DFT results

Task: estimate the r2SCAN meta-GGA result for Ba2AlTe3O12 (space group R-3m).
Answer: absorption of a small sphere in water (400 to 700 nm) 0.57 μm²/μm³ and absorption of a small sphere in water (700 to 1350 nm) 6.1 μm²/μm³